[HISS] β-gallia (C2/m), Pd on the Ga site, on the Ga site with 6 O neighbours at a mean 2.00 Å, net spin 1 μB at charge 0 and 2 μB at charge -1 (remark: the host also self-traps holes; such values missed their lab check): vertical transition energy for radiative hole capture, initial charge state -1 = 2.14 eV, E_abs for hole photoemission to the valence band from q = 0 (vertical) = 4.98 eV
[r2SCAN+rVV10] bixbyite-phase Y₂O₃(111) after hydroxylation, with 3.1 OH/nm² in bridging positions, surface Y atom (bonded to 5 O, and to Cl of the adsorbate; 1.5 Å below the adsorbate-free surface's top heavy atom; one of 3 alike) beside the adsorbed product of the step O-H* + TiCl4 → O-TiCl3* + HCl, coverage 0.52 per nm² (remark: the product may have lower forms): minimum bond distance r_min(Y–O) = 2.24 Å, largest bonded Y–O distance = 2.30 Å, surface–adsorbate Y–Cl bond length = 3.11 Å
[DFT (r2SCAN)] cubic cobalt (Co) (Fm-3m), pair of carbon and oxygen interstitials, 108-site supercell, 3.70 Å apart, sharing 1 host neighbour, C beside 6 Co, O beside 6 Co (remark: not checked against measurements; r2SCAN overstates cobalt's moment): pair binding energy (positive when binding is favorable) = -0.006 eV
[r2SCAN+rVV10] ZrCp(NMe2)3 adsorbed on amorphous HfO2 with 6.7 F per nm², coverage 0.84 per nm², intact (remark: one small patch, and a learned potential made the glass; the surface is metastable, as it has a lower form): surface deformation energy = 0.58 eV, molecular deformation energy on adsorption = 1.47 eV, interaction energy between the deformed adsorbate and the deformed surface = -4.58 eV, nonlocal dispersion contribution to the adsorption energy = -1.13 eV